{"formula": "Ti2ZrYSi2", "sg": "P4/nmm, no. 129", "case": "temperature: 1600", "xc": "PET-OMat", "average coefficient of linear thermal expansion between 300 K and 1600 K from MD simulations using a universal machine-learning potential [10⁻⁶/K]": 10.5, "max-to-min spread Δα of the unit-cell axial expansivities between 300 and 1600 K in MD simulations using a universal potential [10⁻⁶/K]": 2.0}